| formula | case | functional | remark | result |
|---|---|---|---|---|
| aqueous-phase attack of the H2PO4⁻ ion that cleaves the Si–N bond of Si(OH)3-NHSi(OH)3 (a cluster representing silicon nitride) | 3 further explicit waters, etchant at 1 mol/L, associative path | LC-ωPBE-D3(BJ)/SMD//B3LYP-D4 | this method missed its lab check | G(reactant complex) − G(separated reactants) at 25 °C -12.4 kJ mol⁻¹; free energy of the Si–O bond-forming transition state TS1 relative to the isolated reactants at 25 °C 44.4 kJ mol⁻¹; Gibbs free energy of the intermediate (adduct) relative to the separated reactants at 25 °C -2.8 kJ mol⁻¹; Gibbs energy at 25 °C of the second transition state, where the silicon–nitrogen bond breaks, referenced to infinitely separated reactants 6.6 kJ mol⁻¹; ΔG<sub>PC</sub> relative to isolated reactants (T = 25 °C) -43.7 kJ mol⁻¹ |
| aqueous cleavage of the Si-O bond of Si-OH at a corner of the cage Si4O6, whose other corners bear H (a cluster model of SiO2) by water | associative reaction in pure water with 3 more waters included explicitly | ωB97M-V/C-PCM//B3LYP-D4 | this method missed its lab check | G(reactant complex) − G(separated reactants) at 25 °C 14.4 kJ mol⁻¹; free energy of the Si–O bond-forming transition state TS1 relative to the isolated reactants at 25 °C 36.6 kJ mol⁻¹; free-energy difference at 25 °C (first intermediate, an adduct, minus separated reactants) 30.1 kJ mol⁻¹; ΔG of the second intermediate vs. separated reactants (adduct, 25 °C) 56.9 kJ mol⁻¹; Gibbs energy ΔG at 25 °C of the third intermediate (an adduct) referenced to infinitely separated reactants 31.4 kJ mol⁻¹; Gibbs free energy of the fourth transition state (Si-O bond cleavage) relative to the separated reactants at 25 °C 37.1 kJ mol⁻¹ |
| F⁻ attack on an AlCl2(H2O)-OAl(OH)2(H2O) cluster representing Al2O3 with Al–O bond rupture in aqueous medium | 3 further explicit waters, etchant at 1 mol/L, a path on which the metal first binds the new group | ωB97M-V/SMD//B3LYP-D4 | this method missed its lab check; includes the metal's uptake of water; the metal may hold too few waters; forms with a further bridge, which can be much lower, were left out | G(reactant complex) − G(separated reactants) at 25 °C -27.1 kJ mol⁻¹; Gibbs free energy difference ΔG at 25 °C of transition state 1 (Al-F formation accompanied by H transfer) with respect to the sum of the isolated reactants 3.1 kJ mol⁻¹; intermediate free energy referenced to the free reactants (bond not yet broken, entering group other than water bonded to the metal, 25 °C) -66.4 kJ mol⁻¹; Gibbs energy at 25 °C of the second transition state, where the aluminum–oxygen bond breaks, referenced to infinitely separated reactants -17.6 kJ mol⁻¹; ΔG<sub>PC</sub> relative to isolated reactants (T = 25 °C) -48.6 kJ mol⁻¹ |
| the aqueous cleavage of the Si-O bond of Si(CH2CH2CF3)(OH)2-OSiH3 (a cluster model of a low-k film or a silane's monolayer) by acid hydrolysis with H3O⁺ | 3 further explicit waters, etchant at 1 mol/L, associative path | PBE0-D3(BJ)/SMD//B3LYP-D4 | this method missed its lab check; probably too high, as the hydronium must stay beside the bond | G(reactant complex) − G(separated reactants) at 25 °C 37.5 kJ mol⁻¹; Gibbs free energy of the first transition state (Si-O bond formation and 2 H transfers) relative to the separated reactants at 25 °C 94.9 kJ mol⁻¹; Gibbs free energy of the intermediate (adduct) relative to the separated reactants at 25 °C 85.6 kJ mol⁻¹; relative Gibbs energy of TS2 (Si-O cleavage and H transfer, 25 °C, separated reactants = 0) 96.3 kJ mol⁻¹; ΔG<sub>PC</sub> relative to isolated reactants (T = 25 °C) 48.0 kJ mol⁻¹ |
| the aqueous oxidation of the Si-H bond of Si(GeH3)3-H (a cluster model of SiGe) by H2O2 with NH3 | 3 further explicit waters, etchant at 1 mol/L, its parts already together, multistep oxidation | ωB97M-V/SMD//B3LYP-D4 | this method missed its lab check | G(reactant complex) − G(separated reactants) at 25 °C 26.7 kJ mol⁻¹; free energy of the Si–O bond-forming transition state TS1 relative to the isolated reactants at 25 °C 65.6 kJ mol⁻¹; Gibbs free energy of the intermediate (adduct) relative to the separated reactants at 25 °C 52.2 kJ mol⁻¹; ΔG<sub>PC</sub> relative to isolated reactants (T = 25 °C) -378.4 kJ mol⁻¹ |
| the aqueous cleavage of the Si-Si bond of Si(OH)-Si at a corner of a ten-atom cage cut from silicon and capped with H, as on a (111) face (a cluster model of silicon) by water (helped by NH3) | 3 further explicit waters, etchant at 1 mol/L, direct path with no adduct | PBE0-D3(BJ)/SMD//B3LYP-D4 | this method missed its lab check | G(reactant complex) − G(separated reactants) at 25 °C 7.2 kJ mol⁻¹; Gibbs energy of activation Δ‡G at 25 °C for step 1 (silicon–oxygen bond formation, silicon–silicon bond cleavage and hydrogen transfer) referenced to the separated reactants 58.7 kJ mol⁻¹; Gibbs free energy change from the separated reactants to the bond-cleaved intermediate bearing a new group on the central atom at 25 °C 43.2 kJ mol⁻¹; G<sub>rel</sub> of the 2nd TS (H transfer, 25 °C, reference: reactants at infinite separation) 51.7 kJ mol⁻¹; ΔG<sub>PC</sub> relative to isolated reactants (T = 25 °C) -39.3 kJ mol⁻¹ |
| F⁻-induced scission of the Zr–O bond of ZrF<sub>3</sub>-OSi(OH)<sub>3</sub> (a model cluster for Zr silicate) in water | plus 3 explicit H2O, etchant conc. 1 M, route beginning with attachment of the incoming group to the metal | LC-ωPBE-D3(BJ)/SMD//B3LYP-D4 | this method missed its lab check; includes the metal's uptake of water; the metal may hold too few waters; forms with a further bridge, which can be much lower, were left out | G(reactant complex) − G(separated reactants) at 25 °C -76.0 kJ mol⁻¹; free energy of the Zr–F bond-forming transition state TS1 relative to the isolated reactants at 25 °C -40.7 kJ mol⁻¹; free energy of intermediate 1 (bond not yet cleaved, new ligand other than water bound to the metal) at 25 °C with respect to the separated reactants -96.6 kJ mol⁻¹; Gibbs free energy of TS2 (2 H transfers) relative to the separated reactants at 25 °C -59.4 kJ mol⁻¹; ΔG(separated reactants → Int2) at 25 °C, with the bond still intact and a new ligand other than water on the metal -70.5 kJ mol⁻¹; ΔG<sub>PC</sub> relative to isolated reactants (T = 25 °C) -76.6 kJ mol⁻¹ |
| the aqueous oxidation of the Si-Si bond of SiH(SiH3)2-SiH3 (a cluster model of silicon) by H2O2 | 4 further explicit waters, etchant at 1 mol/L, multistep oxidation | LC-ωPBE-D3(BJ)/SMD//B3LYP-D4 | this method missed its lab check | G(reactant complex) − G(separated reactants) at 25 °C 30.4 kJ mol⁻¹; Gibbs free energy of the intermediate (bond intact) relative to the separated reactants at 25 °C 103.7 kJ mol⁻¹; free energy of the second transition state (formation of the Si-O bond, cleavage of the Si-Si and O-O bonds and 2 hydrogen transfers) with respect to the isolated reactants at 25 °C 157.3 kJ mol⁻¹; ΔG<sub>PC</sub> relative to isolated reactants (T = 25 °C) -444.8 kJ mol⁻¹ |
| Si(OSiH<sub>3</sub>)<sub>2</sub>(OH)-OH + HF<sub>2</sub>⁻ + NH<sub>4</sub>⁺ reaction (aqueous, Si-O cleavage, SiO<sub>2</sub> cluster model) | associative mechanism, 3 additional explicit waters, preformed etchant complex at 1 mol/L | PBE0-D3(BJ)/SMD//B3LYP-D4 | this method missed its lab check | G(reactant complex) − G(separated reactants) at 25 °C 6.2 kJ mol⁻¹; free energy of the Si–F bond-forming transition state TS1 relative to the isolated reactants at 25 °C 52.9 kJ mol⁻¹; free-energy difference at 25 °C (first intermediate, an adduct, minus separated reactants) 38.0 kJ mol⁻¹; G<sub>rel</sub> of the 2nd TS (H transfer, 25 °C, reference: reactants at infinite separation) 57.4 kJ mol⁻¹; ΔG of the second intermediate vs. separated reactants (adduct, 25 °C) 34.8 kJ mol⁻¹; Gibbs energy ΔG at 25 °C of the third intermediate (an adduct) referenced to infinitely separated reactants 36.3 kJ mol⁻¹ |
| reaction of HF with the titanium silicate model compound TiF<sub>3</sub>-OSi(OH)<sub>3</sub> to break the Ti–O bond under aqueous conditions | plus 3 explicit H2O, etchant conc. 1 M, route beginning with attachment of the incoming group to the metal | ωB97M-V/C-PCM//B3LYP-D4 | this method missed its lab check; includes the metal's uptake of water; the metal may hold too few waters; forms with a further bridge, which can be much lower, were left out | G(reactant complex) − G(separated reactants) at 25 °C -40.6 kJ mol⁻¹; Gibbs free energy difference ΔG at 25 °C of transition state 1 (Ti-F formation accompanied by H transfer) with respect to the sum of the isolated reactants -12.6 kJ mol⁻¹; free energy of intermediate 1 (bond not yet cleaved, new ligand other than water bound to the metal) at 25 °C with respect to the separated reactants -42.5 kJ mol⁻¹; ΔG(separated reactants → Int2) at 25 °C, with the bond still intact and a new ligand other than water on the metal -61.3 kJ mol⁻¹; TS3 free energy vs. free reactants (Ti-O bond rupture, 25 °C) -14.8 kJ mol⁻¹; ΔG<sub>PC</sub> relative to isolated reactants (T = 25 °C) -57.7 kJ mol⁻¹ |
| aqueous hydrolysis of the Si-O bond of Si(NH<sub>2</sub>)<sub>3</sub>-OSiH<sub>3</sub> (SiON cluster model) assisted by NH<sub>3</sub> | associative pathway, 3 additional explicit waters, etchant concentration 1 mol/L | r2SCAN-D4/SMD//B3LYP-D4 | this method missed its lab check | G(reactant complex) − G(separated reactants) at 25 °C 13.9 kJ mol⁻¹; Gibbs free energy difference ΔG at 25 °C of transition state 1 (Si-O formation accompanied by H transfer) with respect to the sum of the isolated reactants 34.2 kJ mol⁻¹; free-energy difference at 25 °C (first intermediate, an adduct, minus separated reactants) 35.7 kJ mol⁻¹; ΔG of the second intermediate vs. separated reactants (adduct, 25 °C) -14.4 kJ mol⁻¹; TS3 free energy vs. free reactants (Si-O bond rupture, 25 °C) 51.1 kJ mol⁻¹; ΔG<sub>PC</sub> relative to isolated reactants (T = 25 °C) -29.3 kJ mol⁻¹ |
| aqueous cleavage of the Al-O bond of [Al(OH)3-OSi(OH)3]⁻ (a cluster model of a silicate of Al) by HF with H3O⁺ | via initial addition of the incoming ligand to the metal, 1 M etchant as a preformed complex, 3 added explicit waters | ωB97M-V/C-PCM//B3LYP-D4 | this method missed its lab check; includes the metal's uptake of water; the metal may hold too few waters; forms with a further bridge, which can be much lower, were left out | G(reactant complex) − G(separated reactants) at 25 °C -75.4 kJ mol⁻¹ |